Calculated properties

An O atom (bonded to 3 In and 1 Zn; 3.26 Å from the defect) at interstitial H (charge +1; as a hydroxyl; nearest metals In at 2.3 Å, Zn at 2.4 Å, Zn at 2.4 Å, Ga at 2.7 Å and In at 2.8 Å) in a-InGaZnO4 (cooling rate 3 K/ps) was studied in DFT (r2SCAN) (remark: such values missed their lab check; a learned potential made the glass; includes a lasting rearrangement of the glass; the sign means little, as η is near 1), where its ¹⁷O quadrupolar coupling constant C_Q equals -1.46 MHz and its EFG asymmetry parameter η equals 0.91.